r²SCAN+rVV10 run on (100) surface of β-ZrF4 with one ZrF4 unit added, reaction Zr(CH3COO)3* + F* + CH3COOH(g) → Zr(CH3COO)4* + HF(g) at the added Zr atom (originally bonded to 6 F), surface area of 1.54 nm² per cell (remark: not checked against measurements; a state may be metastable; crowded by its periodic images) finished: ligand uptake energy (negative = exothermic) = 0.04 eV
rev-vdW-DF2//r²SCAN+rVV10 run on CoF2 surface with (110) orientation, reaction Co(CH3)* + F* + Al(CH3)3(g) → Co(CH3)2* + AlF(CH3)2(g) at a top Co atom (originally bonded to 5 F), surface area of 1.25 nm² per cell (remark: not checked against measurements; its electronic state is in doubt) finished: ligand uptake energy (negative = exothermic) = 0.24 eV
RPBE//r²SCAN+rVV10 run on CuCl surface with (110) orientation, reaction Cu* + Cl* + HBr(g) → CuBr* + HCl(g) at a top Cu atom (originally bonded to 3 Cl), surface area of 1.60 nm² per cell (remark: not checked against measurements; the whole slab distorted, so it may not be the real surface) finished: ligand uptake energy (negative = exothermic) = -0.23 eV
rev-vdW-DF2//r²SCAN+rVV10 run on InF3 surface with (01-12) orientation, reaction In(N2H4)* + N2H4(g) → In(N2H4)2* at a top In atom (originally bonded to 6 F), surface area of 1.17 nm² per cell (remark: not checked against measurements; a state may be metastable) finished: ligand uptake energy (negative = exothermic) = -1.34 eV
r²SCAN+rVV10 run on alpha-AlF3 (01-12), 6-fold coordinated site, reaction Al(CH3COO)* + F* + CH3COOH(g) → Al(CH3COO)2* + HF(g) at a top Al atom (originally bonded to 6 F), surface area of 1.92 nm² per cell (remark: not checked against measurements; a state may be metastable) finished: ligand uptake energy (negative = exothermic) = -0.42 eV
RPBE//r²SCAN+rVV10 run on uncovered monoclinic ZrO2 (-111), reaction Zr(dmae)2* + Hdmae(g) → Zr(dmae)3* + H* (on O) (dmae = 2-dimethylaminoethoxide) at a top Zr atom (originally bonded to 6 O), surface area of 1.33 nm² per cell (remark: not checked against measurements; a state may be metastable; crowded by its periodic images) finished: ligand uptake energy (negative = exothermic) = 0.85 eV
HSE06-D3(BJ)//r²SCAN+rVV10 run on NiF2 surface with (110) orientation, reaction Ni* + F* + HI(g) → NiI* + HF(g) at a top Ni atom (originally bonded to 5 F), surface area of 1.20 nm² per cell (remark: not checked against measurements) finished: ligand uptake energy (negative = exothermic) = -0.49 eV
HSE06-D3(BJ)//r²SCAN+rVV10 run on ZnF2 surface with (110) orientation, reaction Zn(NMe3)* + NMe3(g) → Zn(NMe3)2* at a top Zn atom (originally bonded to 5 F), surface area of 1.65 nm² per cell (remark: not checked against measurements; a state may be metastable) finished: ligand uptake energy (negative = exothermic) = 0.29 eV
HSE06-D3(BJ)//r²SCAN+rVV10 run on CaF2 surface with (111) orientation, reaction Ca* + F* + HNMe2(g) → Ca(NMe2)* + HF(g) at a top Ca atom (originally bonded to 7 F), surface area of 1.52 nm² per cell (remark: not checked against measurements) finished: ligand uptake energy (negative = exothermic) = 2.07 eV
r²SCAN+rVV10 run on CuI(110), reaction Cu* + I* + CH4(g) → Cu(CH3)* + HI(g) at a top Cu atom (originally bonded to 3 I), 1.52 nm² cell (remark: not checked against measurements; includes a rearrangement of the surface) finished: ligand uptake energy (negative = exothermic) = 2.60 eV
RPBE//r²SCAN+rVV10 run on fluorinated bixbyite In2O3(111), with 3.4 F per nm², reaction In(OH)2* + F* + H2O(g) → In(OH)3* + HF(g) at a top In atom (originally bonded to 3 O and 3 F), 1.78 nm² cell (remark: not checked against measurements) finished: ligand uptake energy (negative = exothermic) = 0.34 eV
ωB97M-V//r²SCAN+rVV10 run on fivefold site on the (100) surface of ScF3, reaction Sc* + F* + Htfac(g) → Sc(tfac)* + HF(g) (tfac = trifluoroacetylacetonate) at a top Sc atom (originally bonded to 5 F), surface area of 1.62 nm² per cell (remark: not checked against measurements; includes a rearrangement of the surface) finished: ligand uptake energy (negative = exothermic) = -1.20 eV
RPBE//r²SCAN+rVV10 run on CuCl2 surface with (001) orientation, reaction Cu(SMe2)* + SMe2(g) → Cu(SMe2)2* at a top Cu atom (originally bonded to 4 Cl), surface area of 1.67 nm² per cell (remark: not checked against measurements; a lower magnetic state may exist; a state may be metastable; its electronic state is in doubt) finished: ligand uptake energy (negative = exothermic) = 0.07 eV
HSE06-D3(BJ)//r²SCAN+rVV10 run on LaF3 surface with (0001) orientation, reaction La(OH)* + F* + H2O(g) → La(OH)2* + HF(g) at a top La atom (originally bonded to 9 F), surface area of 1.33 nm² per cell (remark: not checked against measurements) finished: ligand uptake energy (negative = exothermic) = 0.56 eV
ωB97M-V//r²SCAN+rVV10 run on clean MgO(100), reaction MgCl2(THF)* + THF(g) → MgCl2(THF)2* at a top Mg atom (originally bonded to 5 O), surface area of 1.41 nm² per cell (remark: not checked against measurements; a state may be metastable) finished: ligand uptake energy (negative = exothermic) = -0.46 eV
RPBE//r²SCAN+rVV10 run on HfF4 surface with (-111) orientation, reaction Hf* + F* + SiH4(g) → HfH* + SiH3F(g) at a top Hf atom (originally bonded to 6 F), surface area of 1.78 nm² per cell (remark: not checked against measurements) finished: ligand uptake energy (negative = exothermic) = 0.71 eV
r²SCAN+rVV10 run on fivefold site on the (01-12) surface of FeF3, reaction Fe(hfac)* + F* + Hhfac(g) → Fe(hfac)2* + HF(g) at a top Fe atom (originally bonded to 5 F), surface area of 1.33 nm² per cell (remark: not checked against measurements; a state may be metastable; crowded by its periodic images) finished: ligand uptake energy (negative = exothermic) = 1.33 eV
r²SCAN+rVV10 run on β-phase ZrF4(100), reaction Zr(acnac)* + F* + Hacnac(g) → Zr(acnac)2* + HF(g) (acnac = 4-iminopent-2-en-2-olate) at a top Zr atom (originally bonded to 6 F), surface area of 1.54 nm² per cell (remark: not checked against measurements; a state may be metastable; crowded by its periodic images) finished: ligand uptake energy (negative = exothermic) = 0.30 eV
RPBE//r²SCAN+rVV10 run on bare (01-12) face of alpha-phase Fe2O3, reaction Fe(HCOO)2* + HCOOH(g) → Fe(HCOO)3* + H* (on O) at a top Fe atom (originally bonded to 5 O), surface area of 1.35 nm² per cell (remark: not checked against measurements; a state may be metastable; the last uptake includes an O atom's return to its site) finished: ligand uptake energy (negative = exothermic) = -0.32 eV
HSE06-D3(BJ)//r²SCAN+rVV10 run on fluorinated α-Al2O3(0001), with 10.2 F per nm², reaction Al(OH)2* + F* + H2O(g) → Al(OH)3* + HF(g) at a top Al atom (originally bonded to 3 F and 3 O), in a rebuilt form of the surface, 1.37 nm² cell (remark: not checked against measurements; a state may be metastable; the surface has many rebuilt forms, and lower ones may exist) finished: ligand uptake energy (negative = exothermic) = -0.08 eV
rev-vdW-DF2//r²SCAN+rVV10 run on LaCl3 surface with (10-10) orientation, reaction La(acnac)2* + Cl* + Hacnac(g) → La(acnac)3* + HCl(g) (acnac = 4-iminopent-2-en-2-olate) at a top La atom (originally bonded to 8 Cl), surface area of 1.96 nm² per cell (remark: not checked against measurements; a state may be metastable) finished: ligand uptake energy (negative = exothermic) = 0.67 eV
rev-vdW-DF2//r²SCAN+rVV10 run on NiCl2(10-14) plus one NiCl2 unit, reaction Ni* + Cl* + CH3OH(g) → Ni(OCH3)* + HCl(g) at the added Ni atom (originally bonded to 4 Cl), surface area of 1.44 nm² per cell (remark: not checked against measurements; its electronic state is in doubt) finished: ligand uptake energy (negative = exothermic) = 0.21 eV
rev-vdW-DF2//r²SCAN+rVV10 run on BaF2(111), reaction Ba(OCH3)* + F* + Si(CH3)3(OCH3)(g) → Ba(OCH3)2* + SiF(CH3)3(g) at a top Ba atom (originally bonded to 7 F), 1.48 nm² cell (remark: not checked against measurements) finished: ligand uptake energy (negative = exothermic) = 0.35 eV
r²SCAN+rVV10 run on rutile SnO2(110) fluorinated to a coverage of 9.3 F atoms/nm², reaction Sn(acnac)* + F* + Hacnac(g) → Sn(acnac)2* + HF(g) (acnac = 4-iminopent-2-en-2-olate) at a top Sn atom (originally bonded to 5 O and 1 F), surface area of 1.29 nm² per cell (remark: not checked against measurements; a state may be metastable; crowded by its periodic images; sensitive to the slab's thickness) finished: ligand uptake energy (negative = exothermic) = 0.82 eV
RPBE//r²SCAN+rVV10 run on HfOF2 in the amorphous phase, reaction HfBr3* + F* + HBr(g) → HfBr4* + HF(g) at a top Hf atom (originally bonded to 6 F), surface area of 1.39 nm² per cell (remark: not checked against measurements; a state may be metastable; one site of one small amorphous model) finished: ligand uptake energy (negative = exothermic) = 1.12 eV
RPBE//r²SCAN+rVV10 run on LiF surface with (100) orientation, reaction Li* + F* + Htfac(g) → Li(tfac)* + HF(g) (tfac = trifluoroacetylacetonate) at a top Li atom (originally bonded to 5 F), surface area of 1.18 nm² per cell (remark: not checked against measurements) finished: ligand uptake energy (negative = exothermic) = 1.25 eV
HSE06-D3(BJ)//r²SCAN+rVV10 run on CoCl2(10-14) with one added CoCl2 unit, reaction Co(C2H5)* + Cl* + C2H6(g) → Co(C2H5)2* + HCl(g) at the added Co atom (originally bonded to 4 Cl), 1.49 nm² cell (remark: not checked against measurements; another spin state is close in energy) finished: ligand uptake energy (negative = exothermic) = 1.71 eV
RPBE//r²SCAN+rVV10 run on bare bixbyite Y2O3(111), reaction YCl3(NH3)* + NH3(g) → YCl3(NH3)2* at a top Y atom (originally bonded to 5 O), 1.94 nm² cell (remark: not checked against measurements; a state may be metastable) finished: ligand uptake energy (negative = exothermic) = 0.04 eV
RPBE//r²SCAN+rVV10 run on bare NiO(100), reaction NiCl2* + CO(g) → NiCl2(CO)* at a top Ni atom (originally bonded to 5 O), 1.38 nm² cell (remark: not checked against measurements; a state may be metastable) finished: ligand uptake energy (negative = exothermic) = -0.79 eV
HSE06-D3(BJ)//r²SCAN+rVV10 run on β-phase PbF2(111), reaction Pb(C2H5)* + F* + C2H6(g) → Pb(C2H5)2* + HF(g) at a top Pb atom (originally bonded to 7 F), surface area of 1.35 nm² per cell (remark: not checked against measurements; a state may be metastable; includes a rearrangement of the surface; may include a rearrangement of the surface) finished: ligand uptake energy (negative = exothermic) = 1.96 eV
HSE06-D3(BJ)//r²SCAN+rVV10 run on bare h-La2O3(0001) slab, reaction La(acnac)2* + Hacnac(g) → La(acnac)3* + H* (on O) (acnac = 4-iminopent-2-en-2-olate) at a top La atom (originally bonded to 6 O), surface area of 1.20 nm² per cell (remark: not checked against measurements; a state may be metastable; crowded by its periodic images) finished: ligand uptake energy (negative = exothermic) = -1.53 eV
RPBE//r²SCAN+rVV10 run on GaF3(01-12) with one added GaF3 unit, reaction Ga* + F* + C2H6(g) → Ga(C2H5)* + HF(g) at the added Ga atom (originally bonded to 6 F), 2.01 nm² cell (remark: not checked against measurements) finished: ligand uptake energy (negative = exothermic) = 0.45 eV